TaNbC2 (space group Cm)
functional: DFT-PBE
⟨d⟩ from the C site to its 6 NNs: 2.276 Å

WC₂SiO₈ (space group Pm)
functional: DFT-r2SCAN
⟨d⟩ from the C site to its 6 NNs: 1.991 Å